Simulation summary

HSE06 run on KCdPu₂Br₈ (potassium cadmium plutonium bromide) (space group P2/m) finished: theoretical smallest direct gap = 0.10 eV